Calculated properties

r²SCAN gives WVS2Te2 (P-6m2, No. 187) a net magnetization of 0.17 μB/atom.

PBEsol gives an isolated sheet of ordered W0.5Mo0.5S2 an electron affinity χ of 4.05 eV.

HSE06 gives rock-salt AgBr (Fm-3m) (started as rocksalt) a theoretical bandgap of 2.04 eV. Experimentally, it has a band gap of 2.8 eV.

r²SCAN predicts that rock-salt SnS (Fm-3m) (remark: doubtful: it includes the strain energy of another functional's geometry) has a ΔE (vs. Cmcm phase) of 57.16 meV per atom.

PBEsol predicts that Ca2HfPbO6 (P4/mmm, No. 123) (same cell size and shape as Ca2TiPbO6) has a theoretical lowest direct bandgap of 2.301 eV.

GLLB-SC predicts that HfGeO4 (I41/a) (remark: doubtful) has a directionally averaged hole effective mass (harmonic mean) of 1.775 m₀.

PET-OMAD-S+D3(BJ) (machine-learned potential) gives BaCd2P2 (P-3m1, No. 164) (under biaxial strain of +1% in the (11-20) plane) a cell volume per atom of 24.0 Å^3/atom.

MACE-MPA-0+D3(BJ) (machine-learned potential) predicts that MgCdSn2O4 (Pm) (at 8 GPa) has a cell volume per atom of 14.6 Å^3/atom.

MACE-MPA-0 (machine-learned potential) predicts that ordered RuGe0.125Si0.875 (R3, No. 146) has a bulk modulus of 181 GPa.

r²SCAN gives Ti4NbN5 (R-3m, No. 166) a ΔEf of -1.79 eV per atom.

PET-MAD-S 1.6+D3(BJ) (machine-learned potential) predicts that sodium bisulfide (NaHS) (P21/m, No. 11) (shear strain of +5.4% between the [001] and [010] directions) (remark: without LO-TO splitting) has a highest phonon wavenumber at q = 0 (without LO–TO splitting) of 2617 cm^-1.

PBE+D3 predicts that rock-salt lutetium monoselenide (Fm-3m, No. 225) has a ΔEf of -1.61 eV per atom.